Compound & Symmetry & System & Theory & Remark & Result \\
\hline
ordered InSb0.5P0.5 & I-42d, tetragonal & hole transport & HSE06 + SOC & - & maximum PF/τ at 300 K 5.3 ×10¹⁰ W/(m K² s); maximum PF/τ at 600 K 21 ×10¹⁰ W/(m K² s); maximum PF/τ at 900 K 42 ×10¹⁰ W/(m K² s) \\
Pt2Se3Tl & P-3m1, trigonal & hole transport & HSE06 + SOC & - & maximum PF/τ at 300 K 18 ×10¹⁰ W/(m K² s); maximum PF/τ at 600 K 44 ×10¹⁰ W/(m K² s); maximum PF/τ at 900 K 62 ×10¹⁰ W/(m K² s) \\
N4Sr3W & Pmn2_1, orthorhombic & conduction electrons & r2SCAN + SOC & - & maximum PF/τ at 300 K 5.1 ×10¹⁰ W/(m K² s); maximum PF/τ at 600 K 12 ×10¹⁰ W/(m K² s); maximum PF/τ at 900 K 19 ×10¹⁰ W/(m K² s) \\
Ca2Ti3O8 & C2/m & holes & HSE06 + SOC & - & maximum PF/τ at 300 K 23 ×10¹⁰ W/(m K² s); maximum PF/τ at 600 K 34 ×10¹⁰ W/(m K² s); maximum PF/τ at 900 K 36 ×10¹⁰ W/(m K² s) \\
montebrasite (AlHLiO5P) & - & hole transport & HSE06 + SOC & - & maximum PF/τ at 300 K 14 ×10¹⁰ W/(m K² s); maximum PF/τ at 600 K 21 ×10¹⁰ W/(m K² s); maximum PF/τ at 900 K 25 ×10¹⁰ W/(m K² s) \\
F8SnSr2 & C2/m, monoclinic & conduction electrons & r2SCAN + SOC & - & maximum PF/τ at 300 K 3.6 ×10¹⁰ W/(m K² s); maximum PF/τ at 600 K 9.6 ×10¹⁰ W/(m K² s); maximum PF/τ at 900 K 16 ×10¹⁰ W/(m K² s) \\
PtSSe & P3m1, trigonal & hole transport & HSE06 + SOC & - & maximum PF/τ at 300 K 6.8 ×10¹⁰ W/(m K² s); maximum PF/τ at 600 K 23 ×10¹⁰ W/(m K² s); maximum PF/τ at 900 K 44 ×10¹⁰ W/(m K² s) \\
GeO2 & C2, monoclinic & conduction electrons & HSE06 + SOC & - & maximum PF/τ at 300 K 2.9 ×10¹⁰ W/(m K² s); maximum PF/τ at 600 K 8.0 ×10¹⁰ W/(m K² s); maximum PF/τ at 900 K 14 ×10¹⁰ W/(m K² s) \\
Bi2MgO4 & C2/m, monoclinic & hole transport & r2SCAN + SOC & - & maximum PF/τ at 300 K 11 ×10¹⁰ W/(m K² s); maximum PF/τ at 600 K 30 ×10¹⁰ W/(m K² s); maximum PF/τ at 900 K 44 ×10¹⁰ W/(m K² s) \\
hexagonal BRh & - & conduction electrons & HSE06 + SOC & - & maximum PF/τ at 300 K 0.0043 ×10¹⁰ W/(m K² s); maximum PF/τ at 600 K 0.00099 ×10¹⁰ W/(m K² s); maximum PF/τ at 900 K 0.011 ×10¹⁰ W/(m K² s) \\
MgZn3S4 & I-42m & electrons & HSE06 + SOC & - & maximum PF/τ at 300 K 1.9 ×10¹⁰ W/(m K² s); maximum PF/τ at 600 K 5.2 ×10¹⁰ W/(m K² s); maximum PF/τ at 900 K 9.4 ×10¹⁰ W/(m K² s) \\
IN3Rb2 & P4/mbm, tetragonal & conduction electrons & HSE06 + SOC & - & maximum PF/τ at 300 K 6.1 ×10¹⁰ W/(m K² s); maximum PF/τ at 600 K 14 ×10¹⁰ W/(m K² s); maximum PF/τ at 900 K 23 ×10¹⁰ W/(m K² s) \\
LiBaGe2 & Pnma & holes & r2SCAN + SOC & The undoped crystal's own electrons and holes change the coefficient by 10 μV/K or more up to 10²¹ per cm³ at 300 K, up to 10²¹ at 600 K and up to 10²¹ at 900 K, and the second set's often at heavier doping and lower temperature too. Those values hang on the overlap, and on giving electrons and holes the same relaxation time. r2SCAN can close a real gap. HSE06 gives these bands no gap & maximum PF/τ at 300 K 0.014 ×10¹⁰ W/(m K² s); maximum PF/τ at 600 K 0.081 ×10¹⁰ W/(m K² s); maximum PF/τ at 900 K 0.34 ×10¹⁰ W/(m K² s) \\
BiLa3O7 & Cmcm, orthorhombic & conduction electrons & HSE06 + SOC & - & maximum PF/τ at 300 K 3.4 ×10¹⁰ W/(m K² s); maximum PF/τ at 600 K 8.9 ×10¹⁰ W/(m K² s); maximum PF/τ at 900 K 15 ×10¹⁰ W/(m K² s) \\
Nb2Ru3Si2 & R3m, rhombohedral & hole transport & r2SCAN + SOC & The undoped crystal's own electrons and holes change the coefficient by 10 μV/K or more up to 10¹⁸ per cm³ at 300 K, up to 10²⁰ at 600 K and up to 10²⁰ at 900 K, and the second set's often at heavier doping and lower temperature too. Those values, of which some even have their sign reversed, hang on the gap, and on giving electrons and holes the same relaxation time. HSE06 gives these bands a gap of 0.65 eV & peak τ-scaled power factor σS²/τ at 300 K under the constraint abs(S) ≥ 100 μV K⁻¹ 17 ×10¹⁰ W/(m K² s) \\
Li3NbO4 & I-43m & electrons & r2SCAN + SOC & - & maximum PF/τ at 300 K 11 ×10¹⁰ W/(m K² s); maximum PF/τ at 600 K 19 ×10¹⁰ W/(m K² s); maximum PF/τ at 900 K 20 ×10¹⁰ W/(m K² s) \\
GaAlSb2 & P-4m2 & holes & HSE06 + SOC & - & maximum PF/τ at 300 K 4.8 ×10¹⁰ W/(m K² s); maximum PF/τ at 600 K 16 ×10¹⁰ W/(m K² s); maximum PF/τ at 900 K 35 ×10¹⁰ W/(m K² s) \\
BaO10Sc2Si3 & P2_1/m, monoclinic & hole transport & r2SCAN + SOC & The holes are so heavy that they may hop rather than move in bands, which the calculation assumes & maximum PF/τ at 300 K 6.6 ×10¹⁰ W/(m K² s); maximum PF/τ at 600 K 8.1 ×10¹⁰ W/(m K² s); maximum PF/τ at 900 K 8.2 ×10¹⁰ W/(m K² s) \\
Sr2BiAlS5 & Cmc21 & holes & HSE06 + SOC & - & maximum PF/τ at 300 K 12 ×10¹⁰ W/(m K² s); maximum PF/τ at 600 K 24 ×10¹⁰ W/(m K² s); maximum PF/τ at 900 K 30 ×10¹⁰ W/(m K² s) \\
KAs4O6Cl & P6/mmm & holes & HSE06 + SOC & - & maximum PF/τ at 300 K 25 ×10¹⁰ W/(m K² s); maximum PF/τ at 600 K 39 ×10¹⁰ W/(m K² s); maximum PF/τ at 900 K 43 ×10¹⁰ W/(m K² s) \\
FeSn2(CN)6 & P-3 & electrons & HSE06 + SOC & - & maximum PF/τ at 300 K 14 ×10¹⁰ W/(m K² s); maximum PF/τ at 600 K 28 ×10¹⁰ W/(m K² s); maximum PF/τ at 900 K 38 ×10¹⁰ W/(m K² s) \\
vacancy-ordered double perovskite Cl6Cs2Te & - & conduction electrons & HSE06 + SOC & - & maximum PF/τ at 300 K 14 ×10¹⁰ W/(m K² s); maximum PF/τ at 600 K 25 ×10¹⁰ W/(m K² s); maximum PF/τ at 900 K 26 ×10¹⁰ W/(m K² s) \\
Cu2GeHgS3Se & Cm, monoclinic & conduction electrons & r2SCAN + SOC & The undoped crystal's own electrons and holes change the coefficient by 10 μV/K or more up to 10¹⁸ per cm³ at 600 K and up to 10¹⁹ at 900 K, and the second set's often at heavier doping and lower temperature too. Those values hang on the gap, and on giving electrons and holes the same relaxation time. r2SCAN usually makes a gap too narrow. HSE06 gives these bands a gap of 0.95 eV & maximum PF/τ at 300 K 2.7 ×10¹⁰ W/(m K² s); maximum PF/τ at 600 K 9.8 ×10¹⁰ W/(m K² s); maximum PF/τ at 900 K 20 ×10¹⁰ W/(m K² s) \\
arsenopyrite-type RhSb2 & - & hole transport & HSE06 + SOC & - & peak τ-scaled power factor σS²/τ at 300 K under the constraint abs(S) ≥ 100 μV K⁻¹ 11 ×10¹⁰ W/(m K² s); peak τ-scaled power factor σS²/τ at 600 K under the constraint abs(S) ≥ 100 μV K⁻¹ 42 ×10¹⁰ W/(m K² s) \\